isolated H₂ molecule on a freestanding monolayer of hexagonal BN with a four-atom nanopore (one nitrogen atom and its three neighbors missing) whose 6 rim atoms are replaced by oxygen, bound by physisorption by HSE06-D3(BJ) on r2SCAN+rVV10 geometries => computed Γ-point band gap (68-atom sheet supercell) 5.86 eV